Crystal & Space group & System & Theory & ΔE_sub [eV] \\
\hline
TiCuAl & Imma & Ga_Al, site fraction 1/12 & r2SCAN meta-GGA & 0.0 \\
CaIr2Sn2 & Cmme & Zr_Ca, site fraction 1/6 & MACE-MPA-0 (machine-learned potential) & 0.9 \\